A native copper interstitial (Cu(i)) in silver copper sulfide (No. 62) (under the most favorable growth conditions for the defect) was studied in r2SCAN with HSE06 band edges, where its formation energy for E_F in the middle of the band gap equals 0.79 eV. A random substitutional alloy of (SrxCa1−x)2SiO4 (x = 0.875) (No. 14) was studied in HSE06 hybrid DFT, where its theoretical band-gap energy (incl. SOC) equals 6.33 eV and its theoretical band-gap bowing equals 0.68 eV. Within HSE06 hybrid DFT, the hydrogen–silicon complex (H(i)–Si(Ga)) in wurtzite gallium(III) nitride (No. 186) is found to have a metastable transition level ε(0/+) measured from the VBM of 1.30 eV and a metastable transition level ε(0/+) measured down from the CBM of 1.90 eV. the hafnium vanadium iron carbide Hf2V4Fe3C3 (No. 15) was studied in r2SCAN meta-GGA, where its density of states at the Fermi level with spin-orbit coupling equals 0.55 per eV per atom and its E_coh (SOC) equals 6.10 eV atom⁻¹.